{"formula": "adsorbed gold cluster of 4 atoms on graphene", "case": "lowest in energy among the flat-lying isomers", "xc": "r²SCAN+rVV10", "minimum Au–Au distance within the cluster [Å]": 2.60, "distance to the nearest surface C atom [Å]": 3.06, "Bader charge transfer from the cluster to the support (positive when the cluster loses electrons) [e]": 0.00, "cluster-projected net spin moment, Hirshfeld scheme [μ_B]": 0.0, "E_adh (vs. isolated cluster at its as-adsorbed geometry, positive if bound) [eV]": 0.85}
{"formula": "4-atom Au nucleus on an Ag(111) substrate", "case": "lowest in energy among the flat-lying isomers", "xc": "r²SCAN+rVV10", "minimum Au–Au distance within the cluster [Å]": 2.79, "distance to the nearest surface Ag atom [Å]": 2.74, "Bader charge transfer from the cluster to the support (positive when the cluster loses electrons) [e]": -0.80, "cluster-projected net spin moment, Hirshfeld scheme [μ_B]": 0.0, "E_adh (vs. isolated cluster at its as-adsorbed geometry, positive if bound) [eV]": 6.87}
{"formula": "gold cluster (n = 5) on a bare WC(0001) substrate with an tungsten-terminated surface", "case": "lowest-energy 3D or upright configuration", "xc": "r²SCAN+rVV10", "minimum Au–Au distance within the cluster [Å]": 2.71, "distance to the nearest surface W atom [Å]": 2.68, "Bader charge transfer from the cluster to the support (positive when the cluster loses electrons) [e]": -2.13, "cluster-projected net spin moment, Hirshfeld scheme [μ_B]": 0.0, "E_adh (vs. isolated cluster at its as-adsorbed geometry, positive if bound) [eV]": 12.50}
{"formula": "a 5-atom Au cluster on Mo(110)", "case": "lowest flat-lying form", "xc": "r²SCAN+rVV10", "minimum Au–Au distance within the cluster [Å]": 2.75, "distance to the nearest surface Mo atom [Å]": 2.67, "Bader charge transfer from the cluster to the support (positive when the cluster loses electrons) [e]": -2.47, "cluster-projected net spin moment, Hirshfeld scheme [μ_B]": 0.0, "E_adh (vs. isolated cluster at its as-adsorbed geometry, positive if bound) [eV]": 14.63}
{"formula": "cluster of 5 Au atoms on α-cristobalite SiO₂(101) with 4.9 surface F per nm²", "case": "lowest in energy among the flat-lying isomers", "xc": "r²SCAN+rVV10", "remark": "the flat form isn't level", "minimum Au–Au distance within the cluster [Å]": 2.57, "distance to the nearest surface F atom [Å]": 2.81, "Bader charge transfer from the cluster to the support (positive when the cluster loses electrons) [e]": 0.08, "cluster-projected net spin moment, Hirshfeld scheme [μ_B]": 1.0, "E_adh (vs. isolated cluster at its as-adsorbed geometry, positive if bound) [eV]": 0.80}
{"formula": "a 6-atom Au cluster on TiN(111), with a full layer of O in the places of the next N", "case": "lowest heaped or upright form", "xc": "r²SCAN+rVV10", "remark": "an idealized termination", "minimum Au–Au distance within the cluster [Å]": 2.58, "distance to the nearest surface O atom [Å]": 2.29, "Bader charge transfer from the cluster to the support (positive when the cluster loses electrons) [e]": 0.39, "cluster-projected net spin moment, Hirshfeld scheme [μ_B]": 0.0, "E_adh (vs. isolated cluster at its as-adsorbed geometry, positive if bound) [eV]": 1.41}
{"formula": "Au_5 on clean Ge(100)-p(2×2) with buckled dimers", "case": "lowest-energy 3D or upright configuration", "xc": "r²SCAN+rVV10", "minimum Au–Au distance within the cluster [Å]": 2.71, "distance to the nearest surface Ge atom [Å]": 2.38, "Bader charge transfer from the cluster to the support (positive when the cluster loses electrons) [e]": -0.99, "cluster-projected net spin moment, Hirshfeld scheme [μ_B]": 0.0, "E_adh (vs. isolated cluster at its as-adsorbed geometry, positive if bound) [eV]": 8.47}
{"formula": "a 4-atom Au cluster on bare TiC(100)", "case": "lowest heaped or upright form", "xc": "r²SCAN+rVV10", "minimum Au–Au distance within the cluster [Å]": 2.68, "distance to the nearest surface C atom [Å]": 2.05, "Bader charge transfer from the cluster to the support (positive when the cluster loses electrons) [e]": -0.43, "cluster-projected net spin moment, Hirshfeld scheme [μ_B]": 0.0, "E_adh (vs. isolated cluster at its as-adsorbed geometry, positive if bound) [eV]": 6.79}
{"formula": "5-atom Au nucleus on a W(110) substrate", "case": "lowest-energy 3D or upright configuration", "xc": "r²SCAN+rVV10", "minimum Au–Au distance within the cluster [Å]": 2.69, "distance to the nearest surface W atom [Å]": 2.69, "Bader charge transfer from the cluster to the support (positive when the cluster loses electrons) [e]": -2.10, "cluster-projected net spin moment, Hirshfeld scheme [μ_B]": 0.0, "E_adh (vs. isolated cluster at its as-adsorbed geometry, positive if bound) [eV]": 13.09}
{"formula": "Au_2/ML-WS₂ (ML = monolayer)", "case": "lowest in energy among the flat-lying isomers", "xc": "r²SCAN+rVV10", "minimum Au–Au distance within the cluster [Å]": 2.53, "distance to the nearest surface S atom [Å]": 2.49, "Bader charge transfer from the cluster to the support (positive when the cluster loses electrons) [e]": 0.00, "cluster-projected net spin moment, Hirshfeld scheme [μ_B]": 0.0, "E_adh (vs. isolated cluster at its as-adsorbed geometry, positive if bound) [eV]": 0.83}
{"formula": "a 5-atom Au cluster on monolayer h-BN", "case": "lowest flat-lying form", "xc": "r²SCAN+rVV10", "minimum Au–Au distance within the cluster [Å]": 2.59, "distance to the nearest surface B atom [Å]": 3.05, "Bader charge transfer from the cluster to the support (positive when the cluster loses electrons) [e]": -0.01, "cluster-projected net spin moment, Hirshfeld scheme [μ_B]": 0.8, "E_adh (vs. isolated cluster at its as-adsorbed geometry, positive if bound) [eV]": 1.08}
{"formula": "cluster of 2 Au atoms on the clean (100) surface of distorted cubic TaN", "case": "lowest in energy among the flat-lying isomers", "xc": "PBEsol", "remark": "a soft, vacancy-free slab, unlike the real crystal", "minimum Au–Au distance within the cluster [Å]": 2.79, "distance to the nearest surface Ta atom [Å]": 2.82, "Bader charge transfer from the cluster to the support (positive when the cluster loses electrons) [e]": -0.99, "cluster-projected net spin moment, Hirshfeld scheme [μ_B]": 0.0, "E_adh (vs. isolated cluster at its as-adsorbed geometry, positive if bound) [eV]": 4.24}
{"formula": "supported Au_6 cluster on bare GaN(101̄0)", "case": "lowest in energy among the flat-lying isomers", "xc": "r²SCAN+rVV10", "minimum Au–Au distance within the cluster [Å]": 2.61, "distance to the nearest surface N atom [Å]": 2.16, "Bader charge transfer from the cluster to the support (positive when the cluster loses electrons) [e]": -0.39, "cluster-projected net spin moment, Hirshfeld scheme [μ_B]": 0.0, "E_adh (vs. isolated cluster at its as-adsorbed geometry, positive if bound) [eV]": 8.43}
{"formula": "3-atom Au nucleus on an Ir(111) substrate", "case": "lowest-energy 3D or upright configuration", "xc": "r²SCAN+rVV10", "minimum Au–Au distance within the cluster [Å]": 2.61, "distance to the nearest surface Ir atom [Å]": 2.66, "Bader charge transfer from the cluster to the support (positive when the cluster loses electrons) [e]": -0.17, "cluster-projected net spin moment, Hirshfeld scheme [μ_B]": 0.0, "E_adh (vs. isolated cluster at its as-adsorbed geometry, positive if bound) [eV]": 6.09}
{"formula": "a 5-atom Au cluster on bare Si(100), with buckled dimers (p(2×2))", "case": "lowest flat-lying form", "xc": "r²SCAN+rVV10", "minimum Au–Au distance within the cluster [Å]": 2.70, "distance to the nearest surface Si atom [Å]": 2.33, "Bader charge transfer from the cluster to the support (positive when the cluster loses electrons) [e]": -2.13, "cluster-projected net spin moment, Hirshfeld scheme [μ_B]": 0.0, "E_adh (vs. isolated cluster at its as-adsorbed geometry, positive if bound) [eV]": 11.50}
{"formula": "4-atom Au nucleus on a Ru(0001) substrate", "case": "lowest in energy among the flat-lying isomers", "xc": "r²SCAN+rVV10", "remark": "the program warned about an electronic state", "minimum Au–Au distance within the cluster [Å]": 2.74, "distance to the nearest surface Ru atom [Å]": 2.67, "Bader charge transfer from the cluster to the support (positive when the cluster loses electrons) [e]": -0.89, "cluster-projected net spin moment, Hirshfeld scheme [μ_B]": 0.0, "E_adh (vs. isolated cluster at its as-adsorbed geometry, positive if bound) [eV]": 9.54}
{"formula": "Au3 on S-deficient monolayer MoS₂ (freestanding, one S vacancy per 16 top S sites)", "case": "lowest-energy 3D or upright configuration", "xc": "r²SCAN+rVV10", "minimum Au–Au distance within the cluster [Å]": 2.54, "distance to the nearest surface S atom [Å]": 2.31, "Bader charge transfer from the cluster to the support (positive when the cluster loses electrons) [e]": -0.19, "cluster-projected net spin moment, Hirshfeld scheme [μ_B]": 0.1, "E_adh (vs. isolated cluster at its as-adsorbed geometry, positive if bound) [eV]": 4.40}